intermetallic Ni₃Al₂ (Fdd2, No. 43) | LDA (remark: doubtful: it includes the strain energy of another functional's geometry) | heat of formation -0.56 eV per atom
W₂Mo₅CrN₈ (tungsten molybdenum chromium nitride) (P3m1, No. 156) | r2SCAN | heat of formation -0.43 eV per atom
In₂Te₅ (indium telluride) (Cmc2₁, No. 36) | PET-OMAD-S+D3(BJ) (machine-learned potential) | heat of formation -0.16 eV per atom [experiment: In2Te5 (phase not stated): formation enthalpy -175.3 kJ/mol (298.15 K)]
Cu₃CaSi₃GeO₁₂ (R3̄, No. 148) | GAM | heat of formation -1.49 eV per atom
Mg8Ga2SnPb (I4/mmm) | MS-PBEl | heat of formation -0.10 eV per atom
Ti2TaMoCo12 (Fmm2) | PET-OMat-S (machine-learned potential) | heat of formation -0.17 eV per atom
SnMnSb₂O₈ (Cmmm, No. 65) | HSE06 (remark: not the ground state; doubtful: it includes the strain energy of another functional's geometry) | heat of formation -1.56 eV per atom
intermetallic LaYNiCu (Amm2, No. 38) | r2SCAN-L (remark: doubtful: it includes the strain energy of another functional's geometry) | heat of formation -0.29 eV per atom
Pd₅SnSe₂ (palladium tin selenide) (I4/mmm, No. 139) | HSE06+D3(BJ) (remark: doubtful: it includes the strain energy of another functional's geometry) | heat of formation -0.53 eV per atom
PtI₃ (platinum iodide) (P321, No. 150) | MACE-MPA-0 (machine-learned potential) | heat of formation -0.20 eV per atom [experiment: Pt2I6 (phase not stated): formation enthalpy -168 kJ/mol]
intermetallic NbW (P4/nmm, No. 129) | MACE-MPA-0 (machine-learned potential) | heat of formation -0.06 eV per atom
YInSe3 (P3m1) | r2SCAN+D3(BJ) | heat of formation -1.42 eV per atom
intermetallic Au₂CuZn₄ (R3̄m, No. 166) | OFR2 (remark: doubtful: it includes the strain energy of another functional's geometry) | heat of formation -0.15 eV per atom
intermetallic MgAuAg₃ (Cmcm, No. 63) | HSE06 (remark: doubtful: it includes the strain energy of another functional's geometry) | heat of formation -0.22 eV per atom
BaTeI (Immm, No. 71) | SevenNet-0 (machine-learned potential) | heat of formation -1.64 eV per atom
Ba2PtGa (R3m) | rev-vdW-DF2 (remark: doubtful: it includes the strain energy of another functional's geometry) | heat of formation -0.64 eV per atom
intermetallic Ca₃Sn (P6₃/mmc, No. 194) | r2SCAN-L (remark: doubtful: it includes the strain energy of another functional's geometry) | heat of formation -0.49 eV per atom
AlGa3PAs2Sb (P1) | PBEsol | heat of formation -0.28 eV per atom
intermetallic MgLaCu₂Ga₂ (P3̄m1, No. 164) | LDA (remark: doubtful: it includes the strain energy of another functional's geometry) | heat of formation -0.37 eV per atom
CoRaO₆At (P312, No. 149) | PBEsol | heat of formation -1.22 eV per atom
Hf₆InN (hafnium indium nitride) (R3̄, No. 148) | r2SCAN | heat of formation -0.55 eV per atom
intermetallic NbRhCoGa (I4̄m2, No. 119) | HSE06 | heat of formation -0.46 eV per atom
intermetallic Ca₂AgPdZn (C2/c, No. 15) | PBEsol | heat of formation -0.47 eV per atom
intermetallic Mn₅Fe (P6̄m2, No. 187) | PBEsol | heat of formation 0.02 eV per atom
RuK₂Cl₄Br₂ (I4/mmm, No. 139) | TM (remark: doubtful: it includes the strain energy of another functional's geometry) | heat of formation -1.28 eV per atom
intermetallic Au₆CuAgSn₆ (R3, No. 146) | LDA (remark: doubtful: it includes the strain energy of another functional's geometry) | heat of formation -0.07 eV per atom
PdLa₄PS₂ (P2/m, No. 10) | r2SCAN | heat of formation -1.84 eV per atom
BaLaPd₂P₂ (barium lanthanum palladium phosphide) (P3̄m1, No. 164) | MACE-MPA-0 (machine-learned potential) | heat of formation -1.15 eV per atom
MgAl₂Se₄ (magnesium aluminum selenide) (I4̄2m, No. 121) | AM05 | heat of formation -0.94 eV per atom
Rh4Co6NiRu (P-1) | PBEsol | heat of formation 0.09 eV per atom
MnAgIn2Se3S (Cm) | MACE-MPA-0 (machine-learned potential) | heat of formation -0.43 eV per atom
intermetallic TiMoSn (I4/mmm, No. 139) | HSE06 (remark: doubtful: it includes the strain energy of another functional's geometry) | heat of formation -0.15 eV per atom